orthorhombic AlSBr (space group Pmn21, No. 31) was studied in r2SCAN+D3(BJ) (remark: without LO-TO splitting), where its ω_max(Γ) equals 481 cm⁻¹.